compound  system  functional  remark  harmonic vibrational frequency [cm-1]
α-cristobalite SiO2(101) with a single-silanol density of 4.9 nm⁻²  band of the bend of OH bonded to Hf and Si (the higher in wavenumber of 2 such; one mode per cell) at the reacting site before the step Hf-O-H* + SiMe3(NMe2) → Hf-O-SiMe3* + HNMe2 (earlier: HfCl4 binds at O-H and loses Cl as HCl, then H2O replaces the grafted group's Cl with OH, releasing HCl (three times)), lateral cell size 1.6 nm²  rev-vdW-DF2  such values missed their lab check in r2SCAN+rVV10  978